With DFT-r2SCAN, we obtain for TaNb4Au [P2/m] a DOS at EF of 0.98 per eV per atom.

With DFT-r2SCAN, we obtain for monoclinic Ga2 Ru3 Sc2 [C2/m, No. 12] a DOS at EF of 0.26 per eV per atom.

With DFT-r2SCAN, we obtain for rhombohedral P1 S4 Se3 Y8 [R-3m, No. 166] a DOS at EF of 0.42 per eV per atom.

Calculations on Zr3Fe8Ge [R3m] with DFT-r2SCAN yield a DOS at EF of 0.38 per eV per atom.

With DFT-r2SCAN, we obtain for tetragonal Ag1 Ru1 Sc4 [P4/mmm, No. 123] a DOS at EF of 0.72 per eV per atom.

Calculations on rhombohedral Au2 Ca4 Rh1 [R-3m, No. 166] with DFT-r2SCAN yield a DOS at EF of 0.39 per eV per atom.

With DFT-r2SCAN, we obtain for tetragonal Ca1 Mg2 Y3 [P4/mmm, No. 123] a DOS at EF of 1.08 per eV per atom.

Calculations on tetragonal Ge2 Sb1 Sr2 [P4/mbm, No. 127] with r2SCAN+rVV10 yield a DOS at EF of 0.25 per eV per atom.

Calculations on SrSn5Te7 [Cmcm] with r2SCAN+rVV10 yield a DOS at EF of 0.48 per eV per atom.

Calculations on triclinic Cm₃Os₂O₁₀ [P-1, No. 2] with DFT-r2SCAN yield a DOS at EF of 0.065 per eV per atom.

With DFT-r2SCAN, we obtain for NiCu2Zn9 [P-1] a DOS at EF of 0.24 per eV per atom.

Calculations on Ti3Pd4 [R-3] with DFT-r2SCAN yield a DOS at EF of 0.80 per eV per atom.